Task: estimate the r²SCAN result for ZrIrZn [Cmcm].
Answer: E$_{form}$ -0.81 eV atom⁻¹

Task: estimate the a learned potential, on slabs that it relaxed and DFT didn't result for K2TlIn9Ga6O24 [C2/m].
Answer: area-weighted surface energy of the Wulff shape (MLIP-relaxed slabs, no DFT relaxation) 0.71 J m-2, surface area share of the dominant form in the equilibrium morphology (slabs relaxed by ML potential, not DFT) 54 %, equilibrium morphology flatness from MLFF-optimised slabs without DFT re-optimisation 2.31, equilibrium crystal shape (ECS) elongation from MLFF-relaxed slabs without DFT relaxation 1 and sphericity Ψ of the Wulff construction from slabs optimized with a machine-learned interatomic potential and not with DFT 0.78

Q: What does r²SCAN give for Mn$_{3}$Co$_{20}$B$_{6}$ [Fm$\bar{3}$m, cubic]?
A: The theoretical density is 8.21 g cm⁻³, the decomposition energy (negative if stable) is 45 meV/atom, the E$_{coh}$ per atom is 4.98 eV atom⁻¹ and the density of states at the Fermi energy is 0.72 per eV per atom.

Q: What does r²SCAN give for the V$_{Te}^{0}$ defect in Ba$_{3}$Si$_{4}$Te [Pnma, orthorhombic] (tellurium-rich environment)?
A: The formation enthalpy is 4.10 eV.

Q: What does r2SCAN+rVV10 give for a GeSb$_{2}$Br$_{2}$(01$\bar{1}$3) slab [P$\bar{3}$m1, trigonal]?
A: The surface energy is 0.36 J m-2.

Task: estimate the r2SCAN+rVV10 result for a Be$_{3}$Hg$_{2}$Si$_{5}$As$_{10}$(101) slab [I$\bar{4}$, tetragonal] (remark: may be polar).
Answer: surface energy 1.04 J m-2

Q: What does r²SCAN give for InRe$_{3}$N$_{6}$ [P6$_{3}$/mcm, hexagonal]?
A: The theoretical density is 10.65 g cm⁻³, the decomposition energy (negative if stable) is -87 meV/atom and the E$_{coh}$ per atom is 5.47 eV atom⁻¹.

Task: estimate the r²SCAN result for ZrRhAl$_{2}$ [Cmcm, orthorhombic].
Answer: theoretical density 6.12 g cm⁻³, decomposition energy (negative if stable) 46 meV/atom, E$_{coh}$ per atom 5.42 eV atom⁻¹ and density of states at the Fermi energy 0.52 per eV per atom

Task: estimate the HSE result for BiMn$_{3}$(IO$_{3}$)(SeO$_{3}$)$_{7}$ [P1, triclinic].
Answer: average volume per atom 15.8 Å3/atom

Task: estimate the r²SCAN result for zinc pyroarsenate [Fdd2, orthorhombic].
Answer: theoretical density 4.85 g cm⁻³, decomposition energy (negative if stable) 3 meV/atom and E$_{coh}$ per atom 4.08 eV atom⁻¹

Q: What does r²SCAN give for the (01-11) surface of Co3Ni2BeGe3 [P3m1]?
A: The surface energy is 1.31 J m-2.

Task: estimate the RPA, on RPBE's structures result for a Ru$_{4}$GaAl$_{4}$Ge(001) slab [Pmma, orthorhombic] (sites: 2).
Answer: RPA adsorption energy of H -0.47 eV, RPA adsorption energy of CO -0.12 eV and ΔE_H* − ΔE_CO* at the RPA level -0.34 eV

Q: What does HSE give for α-B [R-3m]?
A: The calculated E$_{g}$ (direct) is 2.50 eV.
Experiment gives B (amorphous) a smallest direct gap of 2.08 eV (298 K, onset of direct absorption, tentative assignment, 0.37 um film, optical absorption).

Task: estimate the r²SCAN result for Ba$_{2}$Ta$_{4}$Nb$_{3}$O$_{8}$S$_{2}$ [I4/mmm, tetragonal].
Answer: net magnetic moment μ 0.00 μB/atom

Task: estimate the r²SCAN result for CsKGa$_{2}$O(BO$_{3}$)$_{2}$ [P$\bar{3}$1c, trigonal].
Answer: average volume per atom 15.8 Å3/atom

Q: What does r²SCAN give for a ThIr$_{2}$As(010) slab [Cmcm, orthorhombic]?
A: The non-dissociative CH$_{4}$ adsorption energy with the r2SCAN functional is -0.18 eV.